Compound & Space group & Theory & Bulk modulus [GPa] \\
\hline
orthorhombic Ba$_{35}$PtO$_{36}$ & Amm2 & r²SCAN & 72 \\